Relaxed structures from a DFT study of interstitial Zn near the interface of amorphous SiO2 on amorphous InGaZnO4 (model 2)

They can include metastable forms and reference structures, such as a clean host or a free molecule. Learned potentials proposed many of the starting structures, and made any amorphous part.

A periodic cell (Ga20In20O150Si35Zn21, charge +2), relaxed in r2SCAN:
246
Lattice="11 0 0 0 11 0 0 0 26.7144" pbc="T T T"
O 7.043 1.474 0.108
In 8.473 5.916 0.149
In 0.012 9.065 0.059
Zn 9.053 1.144 0.203
O 3.497 9.057 0.152
O 7.255 4.013 0.504
Zn 10.758 3.514 0.652
O 6.721 7.022 0.727
O 6.879 9.624 0.95
O 9.784 10.546 0.987
Ga 2.578 10.533 1.12
O 9.735 7.757 1.228
Zn 2.655 7.595 1.286
Zn 6.098 0.399 1.416
O 9.537 2.398 1.733
O 3.96 6.261 1.657
O 4.262 0.041 1.814
O 1.434 9.181 1.803
Zn 2.364 2.508 1.924
O 1.043 4.04 2.056
O 9.106 5.309 2.084
O 1.618 0.828 2.151
In 8.524 9.204 2.28
Zn 10.698 6.564 2.398
Zn 10.555 0.731 2.466
In 7.89 3.421 2.547
In 5.729 6.653 2.567
O 3.692 3.396 2.85
O 1.494 6.839 2.912
O 6.577 1.859 3.165
In 2.861 5.254 3.188
O 7.492 7.615 3.447
Ga 4.527 10.241 3.486
O 8.93 10.808 3.529
O 6.742 5.036 3.607
Ga 1.603 8.588 3.655
O 3.502 8.74 3.701
O 6.342 10.174 3.743
In 0.059 3.634 3.854
Ga 8.481 5.947 3.851
Zn 4.821 2.369 4.011
O 0.143 1.641 4.223
Ga 7.339 0.641 4.439
Zn 1.886 0.815 4.358
O 9.107 4.046 4.375
O 4.445 6.268 4.391
O 10.077 6.699 4.405
O 3.843 0.629 4.498
O 0.886 10.014 4.622
O 1.571 4.645 5.049
Zn 6.88 8.657 5.114
Zn 10.055 0.09 5.162
Ga 5.713 5.14 5.316
O 4.551 3.632 5.549
Ga 3.702 7.711 5.454
O 1.771 7.775 5.533
O 8.611 1.368 5.614
O 5.02 9.011 5.944
Ga 2.763 3.617 6.135
O 6.637 6.733 6.097
O 8.302 9.582 6.078
O 6.165 0.983 6.181
In 0.222 6.355 6.152
O 2.318 1.807 6.255
In 9.011 3.26 6.42
O 7.013 4.224 6.394
In 4.31 0.061 6.519
Ga 1.067 9.487 6.477
O 10.965 10.985 6.928
O 3.969 6.659 7.011
O 9.52 5.319 7.081
O 2.68 9.88 7.248
Zn 7.854 0.403 7.284
Zn 6.136 2.69 7.277
Ga 7.709 5.8 7.317
Ga 0.864 1.5 7.421
O 10.877 3.046 7.398
O 10.844 8.321 7.432
Zn 5.551 7.745 7.489
Ga 9.019 8.843 7.573
O 2.8 4.12 7.886
O 8.025 2.273 8.116
O 1.047 6.093 8.18
O 8.172 7.405 8.343
Ga 2.956 5.963 8.359
O 4.413 0.62 8.574
Zn 0.012 4.493 8.705
O 8.35 10.135 8.77
Zn 3.326 2.517 8.875
O 5.379 3.063 9.002
O 5.395 8.747 9.043
O 1.654 1.448 9.082
O 7.168 5.241 9.057
Ga 0.64 7.821 9.233
In 3.511 9.72 9.173
O 2.553 7.746 9.529
Ga 8.582 2.705 9.802
O 4.147 5.761 9.804
Ga 8.683 6.18 9.814
Ga 5.629 4.648 9.918
O 0.496 9.585 10.02
Zn 9.819 10.572 10.002
O 9.944 1.51 10.146
O 9.473 4.39 10.134
O 10.297 7.078 10.228
In 7.005 8.953 10.302
In 5.245 1.335 10.436
Ga 0.673 1.992 10.518
O 1.019 3.819 10.816
O 3.666 2.645 10.853
O 7.333 2.164 11.083
Ga 3.676 7.086 11.124
O 3.474 10.609 11.055
O 7.85 7.127 11.178
O 6.083 10.626 11.324
O 8.721 9.746 11.508
Ga 2.712 3.917 11.664
O 5.875 4.748 11.75
In 1.547 10.122 11.744
Zn 10.557 4.683 11.904
O 5.275 7.867 11.871
O 0.886 1.108 12.1
O 2.955 5.693 12.229
In 9.626 7.951 12.249
O 2.681 8.277 12.262
In 7.652 0.421 12.41
Zn 6.894 3.394 12.66
O 10.745 6.306 12.847
In 6.655 6.42 12.778
In 4.382 9.657 12.752
Zn 1.427 7.069 13.152
O 0.283 9.058 13.315
O 2.552 3.435 13.443
O 6.198 1.817 13.466
O 8.047 4.75 13.523
O 10.311 3.478 13.601
O 8.983 0.76 13.848
O 8.123 7.6 13.836
O 2.419 10.494 13.804
In 0.91 2.108 13.892
O 5.55 10.473 14.223
In 3.428 5.106 14.253
O 5.255 6.211 14.451
Si 1.115 9.861 14.493
Si 9.143 4.113 14.562
Si 5.605 0.999 14.744
O 0.147 0.076 15.009
Si 9.504 0.009 15.146
O 2.13 6.523 15.077
O 4.164 1.616 15.19
O 8.912 9.534 15.337
O 8.268 3.057 15.436
Si 8.134 8.134 15.361
O 4 8.243 15.643
O 1.608 2.452 15.748
O 9.824 5.034 15.74
Si 5.269 7.238 15.738
O 6.579 8.134 15.844
O 1.415 8.939 15.786
O 6.579 1.163 16.05
Si 3.144 2.432 16.107
Si 2.49 7.776 16.052
O 3.782 4.034 16.204
O 9.178 0.819 16.502
Si 7.963 1.878 16.489
O 8.876 7.28 16.505
O 5.028 6.247 17.014
Si 9.36 5.858 17.052
Si 4.601 4.759 17.449
O 3.194 1.933 17.641
O 2.517 7.487 17.643
O 5.873 3.889 17.829
O 8.183 5.111 17.885
O 7.951 2.453 18.008
O 10.516 6.154 18.162
O 0.738 0.798 18.382
Si 7.356 3.864 18.477
Si 2.032 1.756 18.725
O 3.673 4.814 18.778
O 1.434 3.21 19.192
Si 2.519 7.942 19.185
O 9.838 9.798 19.25
O 2.965 9.47 19.442
Si 10.838 0.07 19.533
Si 10.806 6.587 19.688
O 1.065 7.585 19.772
O 2.871 1.108 19.954
O 7.279 3.943 20.096
O 3.538 7.065 20.089
Si 3.824 5.509 20.22
O 9.926 1.181 20.322
O 9.639 7.443 20.439
O 0.156 5.178 20.493
Si 2.54 10.626 20.505
Si 1.218 3.974 20.567
Si 9.252 9.019 20.596
O 0.941 10.54 20.613
O 5.229 5.373 20.939
O 7.665 9.094 20.982
O 2.647 4.72 21.164
Si 6.5 4.48 21.396
Si 9.362 0.631 21.747
O 1.059 2.863 21.755
O 9.799 10.03 21.812
O 7.747 0.602 21.872
O 3.18 10.516 21.955
O 5.792 3.256 22.205
Si 7.233 10.073 22.237
O 7.444 5.368 22.322
O 5.644 9.974 22.374
O 10.005 1.59 22.896
Si 4.347 10.648 23.038
Si 0.463 2.207 23.133
Zn 2.44 4.474 23.145
O 8.78 7.462 23.343
O 4.729 1.179 23.444
O 9.815 5.13 23.377
Si 8.367 5.906 23.538
Si 5.3 2.66 23.595
O 7.882 9.812 23.706
O 1.373 1.184 23.986
O 0.683 3.546 24.068
O 3.894 3.52 24.147
O 1.295 5.87 24.178
Si 8.883 8.718 24.377
O 3.803 9.918 24.355
Si 10.913 4.925 24.505
O 6.435 2.896 24.71
O 10.355 9.15 24.808
O 3.404 7.313 24.854
O 7.75 5.609 24.964
Si 4.054 8.726 25.406
Si 2.223 6.405 25.472
O 5.649 8.531 25.469
Si 1.213 1.255 25.638
Si 3.489 3.503 25.807
O 8.179 8.263 25.788
O 10.422 4.949 26.028
O 2.831 4.958 26
O 10.793 1.893 26.081
O 2.399 2.347 26.171
O 1.537 10.817 26.265
Si 6.44 2.926 26.355
O 1.324 7.171 26.527
O 4.813 3.126 26.631
Si 6.78 8.411 26.591

A periodic cell (Ga20In20O150Si35Zn21, charge +2), relaxed in r2SCAN:
246
Lattice="11 0 0 0 11 0 0 0 26.7144" pbc="T T T"
In 10.998 9.072 0.036
In 8.465 5.915 0.145
O 3.463 9.004 0.104
Zn 9.041 1.176 0.236
O 7.027 1.52 0.212
O 7.261 4.048 0.539
Zn 10.756 3.544 0.615
O 6.717 7.011 0.727
O 6.839 9.607 0.918
O 9.765 10.551 0.975
Ga 2.568 10.503 1.104
Zn 2.614 7.525 1.212
O 9.723 7.766 1.205
Zn 6.063 0.373 1.394
O 3.943 6.224 1.641
O 9.559 2.427 1.762
Zn 2.378 2.517 1.779
O 1.424 9.15 1.77
O 4.249 10.986 1.801
O 1.05 4.048 2.011
O 1.634 0.825 2.14
O 9.114 5.324 2.091
In 8.498 9.21 2.258
Zn 10.572 0.723 2.448
Zn 10.681 6.582 2.395
In 7.889 3.422 2.561
In 5.711 6.634 2.556
O 3.621 3.342 2.897
O 1.485 6.824 2.891
O 6.577 1.882 3.208
In 2.845 5.228 3.176
O 7.474 7.617 3.436
Ga 4.529 10.217 3.485
O 8.932 10.801 3.522
O 6.745 5.039 3.615
Ga 1.609 8.574 3.628
O 3.504 8.716 3.689
O 6.348 10.174 3.722
In 0.055 3.611 3.792
Ga 8.478 5.957 3.848
Zn 4.816 2.363 4.016
O 0.152 1.631 4.216
Zn 1.904 0.817 4.297
Ga 7.343 0.638 4.433
O 9.123 4.054 4.379
O 4.439 6.249 4.388
O 10.061 6.728 4.412
O 3.849 0.61 4.49
O 0.9 10.003 4.6
O 1.551 4.632 5.042
Zn 10.073 0.094 5.142
Zn 6.879 8.653 5.103
Ga 5.718 5.133 5.32
Ga 3.701 7.697 5.443
O 1.771 7.763 5.521
O 8.615 1.351 5.615
O 4.559 3.627 5.563
O 5.016 9.005 5.928
Ga 2.759 3.608 6.121
In 0.231 6.341 6.128
O 6.641 6.725 6.111
O 8.286 9.571 6.091
O 6.165 0.97 6.194
O 2.337 1.794 6.257
In 9.014 3.247 6.404
O 7.023 4.219 6.403
In 4.296 0.066 6.514
Ga 1.073 9.476 6.457
O 10.975 10.974 6.914
O 3.966 6.663 7.015
O 9.53 5.31 7.097
O 2.681 9.868 7.247
Zn 7.854 0.388 7.278
Zn 6.138 2.683 7.274
Ga 7.712 5.791 7.331
Ga 0.876 1.488 7.412
O 10.874 3.025 7.389
O 10.852 8.317 7.436
Zn 5.548 7.752 7.477
Ga 9.028 8.833 7.572
O 2.803 4.112 7.877
O 8.034 2.263 8.118
O 1.051 6.091 8.177
Ga 2.959 5.947 8.357
O 8.185 7.397 8.361
O 4.406 0.616 8.576
Zn 10.962 4.512 8.642
O 8.364 10.125 8.778
Zn 3.324 2.519 8.878
O 5.388 3.06 9.007
O 5.404 8.743 9.042
O 1.65 1.45 9.085
O 7.174 5.237 9.079
Ga 0.645 7.812 9.232
In 3.515 9.711 9.168
O 2.56 7.739 9.543
Ga 8.593 2.7 9.799
O 4.139 5.741 9.817
Ga 8.693 6.176 9.83
Ga 5.632 4.641 9.933
O 0.508 9.573 10.037
Zn 9.839 10.565 9.999
O 9.492 4.385 10.132
O 9.944 1.502 10.18
O 10.313 7.066 10.249
In 7.025 8.945 10.288
In 5.256 1.328 10.423
Ga 0.679 1.991 10.528
O 3.682 2.639 10.862
O 1.04 3.799 10.876
O 7.342 2.172 11.089
Ga 3.675 7.08 11.126
O 3.482 10.6 11.054
O 7.864 7.121 11.203
O 6.101 10.623 11.32
O 8.739 9.736 11.516
Ga 2.738 3.908 11.69
O 5.877 4.75 11.774
In 1.561 10.111 11.759
Zn 10.585 4.696 11.898
O 5.284 7.858 11.862
O 0.902 1.096 12.11
O 2.958 5.694 12.251
In 9.633 7.944 12.267
O 2.698 8.272 12.282
In 7.681 0.425 12.39
Zn 6.896 3.388 12.672
In 4.415 9.659 12.729
In 6.653 6.427 12.798
O 10.754 6.301 12.88
Zn 1.431 7.084 13.172
O 0.302 9.039 13.348
O 6.219 1.795 13.475
O 2.597 3.433 13.477
O 10.32 3.473 13.611
O 8.041 4.744 13.562
O 2.439 10.479 13.823
O 8.975 0.735 13.871
In 0.93 2.114 13.888
O 8.127 7.586 13.877
O 5.57 10.44 14.233
In 3.432 5.136 14.271
O 5.226 6.293 14.476
Si 1.135 9.858 14.516
Si 9.159 4.105 14.575
Si 5.629 0.969 14.748
O 0.161 0.077 15.012
O 4.178 1.567 15.193
O 2.146 6.538 15.15
Si 9.52 10.992 15.159
Si 8.151 8.122 15.4
O 8.948 9.51 15.376
O 8.298 3.053 15.469
O 1.629 2.455 15.749
O 9.864 5.025 15.756
Si 5.271 7.261 15.807
O 1.416 8.957 15.833
O 6.601 8.133 15.909
O 3.993 8.255 15.855
O 6.597 1.151 16.058
Si 3.171 2.42 16.086
Si 2.462 7.781 16.148
O 3.86 4.003 16.176
O 9.196 0.8 16.518
Si 7.983 1.86 16.502
O 8.904 7.264 16.549
O 5.061 6.22 17.049
Si 9.405 5.84 17.066
Si 4.645 4.72 17.444
O 3.204 1.946 17.632
O 2.336 7.488 17.76
O 5.924 3.893 17.886
O 8.273 5.079 17.938
O 7.977 2.425 18.025
O 10.594 6.149 18.193
O 0.744 0.785 18.37
Si 7.414 3.84 18.519
Si 2.033 1.753 18.699
O 3.648 4.768 18.722
O 1.409 3.204 19.182
O 9.894 9.756 19.238
Si 2.567 7.887 19.293
Si 10.844 0.071 19.527
O 2.931 9.42 19.555
Si 10.797 6.524 19.728
O 2.88 1.101 19.921
O 7.38 3.927 20.132
O 3.701 7.031 20.055
O 1.209 7.324 20.132
Si 3.836 5.435 20.169
O 9.9 1.156 20.296
O 9.696 7.444 20.46
Si 2.538 10.659 20.548
Si 1.222 3.89 20.6
O 0.089 5.129 20.636
Si 9.264 9.026 20.588
O 0.94 10.562 20.631
O 5.199 5.161 20.891
O 7.679 9.068 20.939
O 2.521 4.878 21.065
Si 6.537 4.42 21.417
Si 9.36 0.623 21.744
O 1.034 2.784 21.729
O 7.742 0.567 21.822
O 9.807 10.014 21.803
O 3.189 10.588 21.988
Zn 1.318 6.219 22.102
Si 7.215 10.047 22.193
O 5.991 3.173 22.267
O 7.367 5.477 22.282
O 5.626 9.875 22.287
O 10.017 1.557 22.886
Si 4.412 10.639 23.029
Si 0.465 2.229 23.156
O 9.736 5.16 23.297
O 8.777 7.496 23.318
O 4.961 1.09 23.439
Si 8.301 5.954 23.513
Si 5.401 2.618 23.649
O 7.847 9.82 23.675
O 1.372 1.208 24.012
O 1.084 6.035 24.021
O 4.024 3.37 24.145
O 0.516 3.536 24.091
O 3.839 9.927 24.341
Si 10.811 4.916 24.45
Si 8.856 8.745 24.367
O 3.308 7.359 24.685
O 6.539 2.858 24.778
O 10.333 9.171 24.783
O 7.718 5.652 24.947
Si 2.168 6.402 25.315
O 5.608 8.43 25.446
Si 4.023 8.697 25.355
Si 1.226 1.282 25.655
Si 3.509 3.514 25.68
O 2.758 4.955 25.783
O 8.151 8.285 25.768
O 10.37 4.996 25.987
O 10.805 1.893 26.137
O 2.414 2.373 26.193
O 1.541 10.824 26.257
Si 6.419 2.963 26.403
O 1.312 7.148 26.43
O 4.796 3.228 26.645
Si 6.746 8.386 26.57

A periodic cell (Ga20In20O150Si35Zn21, charge +1, net moment 1 μB), relaxed in r2SCAN:
246
Lattice="11 0 0 0 11 0 0 0 26.7144" pbc="T T T"
In 8.328 5.623 0.043
In 0.046 9.031 0.1
O 3.526 9.032 0.072
Zn 8.991 1.14 0.227
O 6.975 1.371 0.239
O 7.111 3.896 0.534
Zn 10.695 3.531 0.703
O 6.807 6.954 0.715
O 6.837 9.511 0.992
O 9.774 10.531 0.996
O 1.879 0.994 1.056
Ga 2.835 10.397 1.106
Zn 2.664 7.518 1.234
O 9.852 7.791 1.298
Zn 6.141 0.29 1.58
O 3.998 6.231 1.674
O 9.449 2.369 1.788
O 1.533 9.305 1.842
O 9.05 5.26 2.038
O 4.311 10.948 2.031
O 0.986 4.161 2.076
Zn 2.163 2.444 2.213
Zn 10.754 6.416 2.302
In 8.543 9.125 2.266
Zn 10.344 0.712 2.532
In 7.812 3.373 2.568
In 5.772 6.617 2.557
O 1.53 6.877 2.879
O 3.535 3.296 3.106
In 2.86 5.246 3.181
O 6.559 1.817 3.299
O 0.719 1.677 3.539
O 7.527 7.557 3.453
O 6.745 4.996 3.628
O 8.944 10.744 3.559
Ga 1.623 8.581 3.664
Ga 4.585 10.151 3.696
Ga 8.521 5.885 3.811
O 3.513 8.681 3.783
O 6.414 10.14 3.825
In 0.073 3.648 3.9
Zn 4.801 2.297 4.124
O 9.101 3.928 4.382
O 4.449 6.194 4.422
O 10.152 6.538 4.36
Ga 7.387 0.629 4.538
O 3.876 0.545 4.698
Zn 1.9 0.729 4.731
O 0.869 9.988 4.672
O 1.568 4.659 5.122
Zn 6.96 8.555 5.13
Ga 5.736 5.089 5.332
Zn 9.932 10.643 5.288
Ga 3.712 7.635 5.477
O 1.775 7.749 5.568
O 8.79 1.271 5.66
O 4.598 3.562 5.693
O 5.086 8.935 5.933
O 8.493 9.386 6.02
O 6.637 6.688 6.131
Ga 2.77 3.625 6.173
In 0.246 6.29 6.173
O 6.307 0.919 6.262
O 2.175 1.863 6.298
O 7.055 4.187 6.397
In 9.041 3.239 6.456
Ga 1.134 9.408 6.548
In 4.51 10.904 6.651
O 0.024 10.923 6.956
O 9.538 5.305 7.097
O 3.969 6.632 7.054
Zn 6.119 2.708 7.295
Ga 7.736 5.767 7.328
O 2.75 9.836 7.287
Zn 7.965 0.466 7.402
Ga 0.812 1.466 7.535
O 10.837 3.009 7.547
Zn 5.565 7.681 7.531
O 10.891 8.274 7.497
Ga 9.068 8.778 7.635
O 2.796 4.083 7.941
O 8.027 2.301 8.16
O 1.072 6.065 8.252
Ga 2.969 5.926 8.405
O 8.159 7.379 8.376
O 4.424 0.625 8.622
O 8.394 10.121 8.749
Zn 0.096 4.457 8.827
Zn 3.335 2.469 8.894
O 5.392 3.056 9.036
O 5.416 8.819 8.992
O 7.19 5.203 9.066
O 1.671 1.378 9.151
In 3.499 9.722 9.247
Ga 0.662 7.787 9.284
O 2.572 7.74 9.591
Ga 8.608 2.702 9.847
O 4.186 5.77 9.825
Ga 8.69 6.149 9.835
Ga 5.652 4.641 9.941
O 9.964 1.485 10.149
O 0.496 9.559 10.06
Zn 9.815 10.547 10.052
O 9.476 4.378 10.205
O 10.292 7.065 10.254
In 6.959 8.919 10.349
In 5.281 1.363 10.479
Ga 0.684 1.967 10.568
O 1.022 3.809 10.81
O 3.661 2.626 10.869
O 7.363 2.145 11.122
O 3.461 10.604 11.114
Ga 3.677 7.085 11.157
O 7.848 7.102 11.184
O 6.068 10.625 11.325
O 8.691 9.726 11.514
Ga 2.72 3.914 11.667
O 5.901 4.73 11.769
O 5.29 7.891 11.845
In 1.536 10.114 11.78
Zn 10.556 4.662 11.952
O 0.875 1.099 12.152
O 2.963 5.683 12.237
In 9.633 7.943 12.253
O 2.691 8.264 12.322
In 7.604 0.378 12.469
Zn 6.955 3.398 12.682
In 6.666 6.41 12.783
In 4.357 9.646 12.812
O 10.758 6.303 12.863
Zn 1.438 7.046 13.195
O 0.265 9.079 13.313
O 2.56 3.426 13.435
O 6.18 1.859 13.478
O 10.337 3.454 13.617
O 8.085 4.748 13.552
O 8.118 7.623 13.811
O 2.412 10.49 13.843
O 8.948 0.703 13.888
In 0.949 2.099 13.946
O 5.608 10.506 14.187
In 3.444 5.083 14.27
O 5.244 6.257 14.396
Si 1.097 9.857 14.511
Si 9.191 4.117 14.59
Si 5.611 1.023 14.753
O 0.146 0.085 15.031
O 2.136 6.493 15.089
O 4.152 1.571 15.21
Si 9.504 10.973 15.183
Si 8.098 8.133 15.345
O 8.986 9.468 15.384
O 8.345 3.055 15.482
O 3.957 8.283 15.544
O 9.902 5.072 15.713
Si 5.247 7.307 15.669
O 6.523 8.256 15.735
O 1.659 2.517 15.775
O 1.362 8.896 15.774
O 6.59 1.19 16.046
Si 2.48 7.772 16.042
Si 3.193 2.449 16.15
O 3.906 4.022 16.16
O 9.164 0.776 16.533
Si 7.981 1.871 16.516
O 8.661 7.167 16.485
O 5.044 6.319 16.936
Si 9.438 5.882 17.04
Si 4.704 4.812 17.402
O 2.574 7.526 17.619
O 3.232 1.962 17.677
O 6.052 4.04 17.72
O 7.949 2.408 18.036
O 8.466 5.015 17.991
O 10.62 6.427 18.004
O 0.763 0.843 18.339
Si 7.463 3.867 18.5
Si 2.028 1.833 18.745
O 3.753 4.817 18.679
O 1.406 3.269 19.137
Si 2.625 7.963 19.175
O 9.823 9.857 19.159
O 3.023 9.511 19.404
Si 10.839 0.114 19.463
Si 10.869 6.686 19.592
O 1.174 7.613 19.776
O 2.832 1.147 19.982
O 3.699 7.074 19.978
O 7.31 3.924 20.092
O 9.888 1.208 20.221
Si 3.788 5.476 20.166
O 0.039 5.241 20.296
O 9.704 7.529 20.359
Si 1.163 4.097 20.512
Si 9.264 9.072 20.503
O 0.923 10.506 20.524
Si 2.525 10.642 20.47
O 5.164 5.199 20.905
O 7.675 9.07 20.87
O 2.539 4.84 20.955
Si 6.488 4.435 21.384
Si 9.252 0.712 21.629
O 0.731 3.038 21.622
O 7.638 0.568 21.689
O 9.766 10.101 21.75
O 3.141 10.439 21.925
Si 7.175 10.045 22.091
O 6.037 3.149 22.244
O 7.362 5.476 22.226
O 5.598 9.865 22.236
O 9.782 1.663 22.811
Si 0.322 2.254 22.964
Si 4.356 10.599 22.957
O 1.223 0.98 23.288
O 8.765 7.436 23.315
O 4.823 1.087 23.361
O 9.641 5.025 23.4
Si 8.27 5.887 23.485
Si 5.38 2.59 23.587
O 7.82 9.811 23.583
Zn 0.474 10.447 23.912
O 4.117 3.492 24.091
O 0.401 3.334 24.157
O 0.979 5.888 24.301
Si 8.784 8.717 24.279
O 3.847 9.821 24.278
Si 10.794 4.779 24.484
O 10.304 9.195 24.663
O 6.507 2.672 24.771
O 3.282 7.26 24.822
O 7.537 5.687 24.883
Si 4.05 8.609 25.31
Si 2.101 6.282 25.398
O 5.638 8.376 25.468
Si 3.465 3.432 25.575
O 2.379 2.237 25.653
O 8.208 8.377 25.763
O 1.288 10.621 25.799
O 2.771 4.865 25.925
O 10.213 4.818 26.027
Si 1.275 1.2 26.233
O 10.8 1.839 26.294
Si 6.307 2.773 26.381
O 4.688 2.996 26.605
O 1.341 7.14 26.561
Si 6.799 8.34 26.573

A periodic cell (Ga20In20O150Si35Zn21, charge +2), relaxed in r2SCAN:
246
Lattice="11 0 0 0 11 0 0 0 26.7144" pbc="T T T"
In 8.391 5.64 0.133
O 3.52 9.047 0.115
In 10.986 8.987 0.096
Zn 8.938 1.122 0.237
O 6.92 1.385 0.161
O 7.14 3.902 0.57
Zn 10.795 3.413 0.661
O 6.797 6.906 0.736
O 6.778 9.469 0.938
O 9.709 10.486 0.915
Ga 2.528 10.506 0.98
Zn 5.879 0.164 1.142
Zn 2.667 7.566 1.256
O 9.735 7.759 1.264
O 1.473 0.948 1.562
O 9.497 2.356 1.731
O 3.98 6.243 1.662
O 4.145 0.037 1.837
O 1.442 9.213 1.804
Zn 2.399 2.424 2.055
O 1.05 4.035 2.067
O 9.083 5.268 2.104
In 8.486 9.19 2.275
Zn 10.587 0.701 2.355
Zn 10.703 6.516 2.372
In 7.892 3.384 2.615
In 5.746 6.627 2.583
O 1.502 6.849 2.897
O 3.62 3.342 3.035
In 2.848 5.249 3.177
O 6.596 1.944 3.361
O 7.488 7.608 3.453
Ga 4.532 10.245 3.502
O 8.96 10.801 3.5
Ga 1.636 8.587 3.647
O 6.762 5.037 3.651
O 3.53 8.725 3.713
O 6.352 10.179 3.736
In 0.087 3.608 3.862
Ga 8.496 5.937 3.856
O 0.291 1.583 4.055
Zn 4.863 2.372 4.138
Ga 7.384 0.633 4.45
O 9.152 4.014 4.403
O 4.445 6.235 4.402
O 10.093 6.679 4.397
O 3.864 0.605 4.57
Zn 1.934 0.82 4.638
O 0.94 10.012 4.634
Zn 10.117 0.07 5.106
O 1.559 4.652 5.088
Zn 6.904 8.646 5.116
Ga 5.731 5.135 5.35
Ga 3.717 7.684 5.457
O 1.787 7.763 5.536
O 8.7 1.343 5.621
O 4.573 3.638 5.664
O 5.056 8.971 5.946
O 6.649 6.718 6.122
O 8.339 9.558 6.065
O 6.237 0.957 6.216
Ga 2.766 3.657 6.184
In 0.236 6.338 6.153
O 2.3 1.853 6.322
In 9.035 3.252 6.446
O 7.049 4.212 6.409
Ga 1.104 9.463 6.493
In 4.431 10.975 6.569
O 0.018 10.989 6.899
O 3.978 6.644 7.022
O 9.547 5.318 7.087
Zn 7.932 0.402 7.293
Zn 6.159 2.686 7.292
Ga 7.74 5.791 7.328
O 2.722 9.868 7.256
O 10.87 8.321 7.443
Ga 0.862 1.493 7.497
O 10.881 3.036 7.461
Zn 5.566 7.714 7.51
Ga 9.042 8.83 7.572
O 2.783 4.123 7.947
O 8.05 2.265 8.136
O 1.064 6.103 8.197
Ga 2.973 5.973 8.39
O 8.197 7.398 8.354
O 4.434 0.623 8.59
Zn 0.074 4.488 8.753
O 8.393 10.127 8.77
Zn 3.349 2.505 8.89
O 5.401 3.067 9.015
O 5.422 8.778 9.022
O 1.683 1.419 9.132
O 7.204 5.229 9.069
Ga 0.661 7.818 9.244
In 3.523 9.723 9.199
O 2.578 7.742 9.547
Ga 8.617 2.701 9.819
O 4.192 5.777 9.813
Ga 8.715 6.171 9.825
Ga 5.662 4.649 9.931
O 0.524 9.582 10.031
Zn 9.841 10.563 10.025
O 9.979 1.501 10.155
O 9.504 4.385 10.16
O 10.324 7.075 10.244
In 7.022 8.945 10.307
In 5.289 1.349 10.444
Ga 0.7 1.986 10.559
O 1.048 3.817 10.83
O 3.695 2.638 10.869
O 7.369 2.16 11.1
Ga 3.706 7.083 11.143
O 3.491 10.605 11.074
O 7.879 7.124 11.182
O 6.105 10.628 11.313
O 8.738 9.739 11.518
Ga 2.744 3.911 11.681
O 5.914 4.745 11.761
In 1.569 10.118 11.761
Zn 10.585 4.68 11.929
O 5.312 7.88 11.855
O 0.909 1.103 12.137
O 2.99 5.686 12.242
In 9.658 7.948 12.257
O 2.714 8.268 12.284
In 7.655 0.401 12.435
Zn 6.944 3.397 12.672
In 6.688 6.423 12.779
In 4.407 9.653 12.763
O 10.783 6.307 12.863
Zn 1.464 7.064 13.184
O 0.311 9.064 13.319
O 6.218 1.833 13.476
O 2.587 3.432 13.458
O 8.09 4.75 13.539
O 10.354 3.474 13.622
O 8.159 7.6 13.838
O 2.457 10.483 13.818
O 8.995 0.74 13.865
In 0.956 2.11 13.929
O 5.631 10.47 14.19
In 3.466 5.104 14.27
O 5.273 6.256 14.419
Si 1.147 9.86 14.502
Si 9.187 4.116 14.581
Si 5.646 0.989 14.746
O 0.183 0.083 15.012
O 2.175 6.519 15.114
O 4.188 1.546 15.204
Si 9.54 10.997 15.156
Si 8.162 8.131 15.364
O 8.981 9.509 15.358
O 8.318 3.054 15.453
Si 5.298 7.267 15.719
O 4.023 8.266 15.655
O 1.671 2.456 15.778
O 9.872 5.042 15.752
O 6.599 8.181 15.815
O 1.428 8.931 15.79
O 6.62 1.155 16.048
Si 3.212 2.417 16.123
Si 2.52 7.787 16.081
O 3.909 3.994 16.156
O 9.214 0.804 16.514
Si 8.002 1.869 16.496
O 8.846 7.252 16.52
O 5.096 6.247 16.97
Si 9.408 5.858 17.07
Si 4.668 4.764 17.426
O 3.263 1.935 17.664
O 2.544 7.55 17.676
O 5.938 3.925 17.882
O 8.284 5.074 17.935
O 7.978 2.425 18.016
O 10.571 6.229 18.149
O 0.849 0.723 18.404
Si 7.424 3.845 18.518
Si 2.1 1.765 18.75
O 3.642 4.836 18.652
O 1.415 3.158 19.202
Si 2.58 7.906 19.244
O 9.96 9.749 19.273
Si 10.89 0.077 19.53
O 2.938 9.454 19.567
Si 10.866 6.536 19.707
O 1.137 7.517 19.85
O 2.938 1.098 19.979
O 7.398 3.872 20.135
O 3.656 7.027 20.052
O 9.846 1.159 20.182
Si 3.794 5.425 20.158
O 0.099 5.111 20.463
O 9.714 7.423 20.483
Si 1.245 3.969 20.59
Si 9.307 8.973 20.564
Si 2.554 10.657 20.571
O 0.933 10.649 20.748
O 5.231 5.171 20.779
O 7.722 9.065 20.891
O 2.623 4.707 21.014
Si 6.497 4.394 21.375
Si 9.206 0.726 21.593
O 7.617 0.549 21.688
O 0.908 2.814 21.693
O 9.79 10.1 21.831
Si 7.139 10.021 22.091
O 3.085 10.554 22.077
O 5.946 3.136 22.228
O 5.556 9.86 22.177
O 7.317 5.418 22.293
O 9.812 1.635 22.777
Si 4.387 10.591 23.029
Si 0.287 2.29 23.064
O 8.728 7.418 23.306
Zn 0.179 10.273 23.332
O 4.918 1.048 23.449
O 9.625 5.004 23.423
Si 8.244 5.862 23.529
Si 5.35 2.603 23.613
O 7.773 9.786 23.577
O 0.994 0.984 23.861
O 4 3.387 24.099
O 0.455 3.421 24.16
O 0.938 5.963 24.299
Si 8.74 8.69 24.285
O 3.895 9.801 24.329
Si 10.78 4.848 24.522
O 10.271 9.212 24.603
O 6.478 2.815 24.77
O 3.253 7.254 24.84
O 7.586 5.697 24.961
Si 2.067 6.299 25.421
Si 4.032 8.583 25.376
O 5.617 8.281 25.464
Si 1.095 1.159 25.62
Si 3.414 3.414 25.614
O 8.19 8.355 25.76
O 2.348 2.189 25.861
O 2.694 4.842 25.905
O 1.426 10.614 26.013
O 10.691 1.773 26.097
O 10.25 4.801 26.064
Si 6.301 2.842 26.394
O 4.671 3.042 26.616
O 1.307 7.14 26.582
Si 6.776 8.26 26.566
